Simulation summary

| Formula | Space group | Case | Method | Remark | Result |
|---|---|---|---|---|---|
| TaMo5 | P2/m, no. 10 | - | RPBE | - | average DOS within approximately ±0.2 eV of the Fermi level 0.510 states/eV per atom |
| Pt4BC | I4/mmm, no. 139 | - | PBEsol | - | average DOS within approximately ±0.2 eV of the Fermi level 0.312 states/eV per atom |
| SrAg4As2 | R-3m, no. 166 | - | revPBE | - | average DOS within approximately ±0.2 eV of the Fermi level 0.082 states/eV per atom |
| CaF2-type cobalt disilicide | - | - | PW91 | - | average DOS within approximately ±0.2 eV of the Fermi level 0.351 states/eV per atom; Fermi-surface average of vF 7.382 10⁵ m/s |
| AlNbAs2Cl2 | P2/m, no. 10 | - | WC | - | average DOS within approximately ±0.2 eV of the Fermi level 0.480 states/eV per atom |
| PbFe2SnO6 | P4/mmm | - | PBEsol+U | - | average DOS within approximately ±0.2 eV of the Fermi level 0.340 states/eV per atom; largest local magnetic moment (spin contribution) 4.083 μ_B |
| Nb3Ta3PtAl | R3 | +2.25% biaxial strain in the (0001) plane, other dimensions held | PBEsol | - | average DOS within approximately ±0.2 eV of the Fermi level 1.346 states/eV per atom; strain energy 22.49 meV per atom; mean in-plane stress σ∥ (positive = tensile) 9.360 GPa |
| Mn2FeNi3 | Pmmm, no. 47 | -1% [100] uniaxial strain | PBEsol | - | average DOS within approximately ±0.2 eV of the Fermi level 1.242 states/eV per atom; spin polarisation of the electronic states near the Fermi level 31.36 %; largest local magnetic moment (spin contribution) 2.318 μ_B |
| ScBSe3 | I-4m2, no. 119 | - | PBE | - | average DOS within approximately ±0.2 eV of the Fermi level 0.244 states/eV per atom |
| Zr3Si2 | P4/mbm | - | LDA | - | average DOS within approximately ±0.2 eV of the Fermi level 0.735 states/eV per atom |
| V2PbGe | Pmmm, no. 47 | - | PBE | - | average DOS within approximately ±0.2 eV of the Fermi level 0.901 states/eV per atom; Fermi-surface average of vF 3.359 10⁵ m/s |
| CoNi2Si6 | I4/mmm | - | PBE | - | average DOS within approximately ±0.2 eV of the Fermi level 0.163 states/eV per atom |
| Li2AuAgSn2 | P-6m2, no. 187 | under biaxial strain of -1% in the (0001) plane | LDA | - | average DOS within approximately ±0.2 eV of the Fermi level 0.262 states/eV per atom; strain energy 2.622 meV per atom; mean in-plane stress σ∥ (positive = tensile) -2.296 GPa |
| Pt2Pd2GeSi3 | Pm, no. 6 | -1.5% [010] uniaxial strain | PBE | - | average DOS within approximately ±0.2 eV of the Fermi level 0.281 states/eV per atom |
| BaSrRu2O6 | P4/mmm | -2% uniaxial strain along [110] | PBE | - | average DOS within approximately ±0.2 eV of the Fermi level 0.464 states/eV per atom; spin polarisation of the electronic states near the Fermi level -1.74 %; largest local magnetic moment (spin contribution) 0.998 μ_B; strain energy 3.669 meV per atom; applied uniaxial stress (σ > 0 for tension) -4.492 GPa |
| TaVSe5 | I4mm, no. 107 | pressure: 1.5 GPa | PBEsol | - | average DOS within approximately ±0.2 eV of the Fermi level 0.641 states/eV per atom |
| InTlSe2 | I4/mcm, no. 140 | - | PBE+D3 | - | average DOS within approximately ±0.2 eV of the Fermi level 0.287 states/eV per atom |
| HfTi2V2N5 | R3m | - | TPSS | - | average DOS within approximately ±0.2 eV of the Fermi level 0.583 states/eV per atom |
| CaIn2Sn | P4/mmm | on the lattice of CaSnPb2 | PBEsol | - | average DOS within approximately ±0.2 eV of the Fermi level 0.529 states/eV per atom |
| TiNbGe2 | Cmmm, no. 65 | biaxially strained by -1.5% in the (001) plane, cell otherwise fixed | PBEsol | - | average DOS within approximately ±0.2 eV of the Fermi level 0.511 states/eV per atom; Fermi-surface average of vF 4.318 10⁵ m/s; strain energy 6.972 meV per atom; mean in-plane stress σ∥ (positive = tensile) -4.838 GPa |
| TiTaMo6 | P4/mmm, no. 123 | - | LDA | - | average DOS within approximately ±0.2 eV of the Fermi level 0.584 states/eV per atom |
| MoGeSi | I4mm, no. 107 | -1.5% [001] uniaxial strain | PBEsol | doubtful | average DOS within approximately ±0.2 eV of the Fermi level 0.103 states/eV per atom |
| TaGe | F-43m, no. 216 | pressure: 4 GPa | PBE | - | average DOS within approximately ±0.2 eV of the Fermi level 0.767 states/eV per atom; Fermi-surface average of vF 4.037 10⁵ m/s |
| ZrNbHf2Si4 | Pmmm, no. 47 | - | LDA | - | average DOS within approximately ±0.2 eV of the Fermi level 0.502 states/eV per atom |